Computed values

In3BP3As (Cm)
functional: DFT-PBEsol
remark: doubtful: the gap is so narrow that the bands may be crossed or inverted
calculated smallest direct gap: 0.100 eV

Cd2RbCsAs2 (P-3m1), at the lattice parameters of CsKCd2As2
functional: TASK
calculated smallest direct gap: 0.806 eV

NaCuF6 (R-3m), at 1.5 GPa
functional: DFT-r2SCAN
calculated smallest direct gap: 0.715 eV

AlIn4PAs4 (R3m)
functional: DFT (LDA)
remark: doubtful: the gap is so narrow that the bands may be crossed or inverted
calculated smallest direct gap: 0.134 eV